[LAK with a full core hole on r2SCAN geometries] a-InGaZnO4 obtained at a quenching rate of 270 K ps⁻¹, O atom (of a hydroxyl; neighbours Zn at 1.97 Å (which has 5 O), In at 2.13 Å (6 O); H at 0.984 Å; 0.98 Å from the defect) at interstitial H (charge +1; as a hydroxyl; nearest metals Zn at 2.3 Å, In at 2.6 Å, Ga at 2.6 Å, Zn at 2.7 Å and In at 3.0 Å), convolved with a 1 eV broadening function, energies calibrated on the observed peak of ZnO (remark: not checked against measurements; a learned potential made the glass): peak cross-section of the O K-edge absorption (1st of 4 peaks) = 0.71 Mb, peak cross-section of the O K-edge absorption (2nd of 4 peaks) = 0.99 Mb, peak cross-section of the O K-edge absorption (3rd of 4 peaks) = 1.17 Mb, peak cross-section of the O K-edge absorption (4th of 4 peaks) = 0.43 Mb